r2SCAN gives Cl on a Ni site at the Σ9 (221)[1-10] symmetric tilt grain boundary of CsCl-structured NiAl (solute coverage of one atom per 0.74 nm²) (remark: not checked against measurements) a segregation energy from a substitutional site in bulk NiAl (negative if bound) (most stable site) of -1.26 eV.